| compound | symmetry | case | functional | EA [eV] |
|---|---|---|---|---|
| Zn2Ge3O8 (210) | P4332 | terminated by O (out of 4 O), with O, a half layer of Zn, Ge2O3, 3 O (out of 4 O) and 2 Zn beneath, from the bulk band edges | DFT-r2SCAN | 4.79 |
| SnAl2Te (110) | I-42d | SnAl2Te-terminated, with SnAl2Te beneath, from the bulk band edges | r2SCAN+rVV10 | 3.56 |
| AgCuAl2Te4 | I-4 | (101) surface, ending in Te over Al, from the bulk band edges | r2SCAN+rVV10 | 3.62 |
| Sn3GeO5 | P21 | (101) surface, ending in Sn over Sn and 2 O, from the bulk band edges | DFT-r2SCAN | 3.15 |
| ZnCdMg14O16 (001) | Pmmm | Mg2CdZnO4-terminated, with Mg4O4 beneath, from the bulk band edges | DFT-HSE06 | 0.33 |
| Zr6O11 (010) | Pmm2 | Zr3O6-terminated, with Zr3O5 beneath, from the bulk band edges | DFT-r2SCAN | 2.15 |
| La2Zn2O5 | Pnma | (001) surface, ending in 2 O over 2 O, O and Zn, from the bulk band edges | DFT-r2SCAN | 2.13 |
| ZrHfO4 (001) | P21 | O-terminated, with O and Hf beneath, from the bulk band edges | DFT-HSE06 | 2.99 |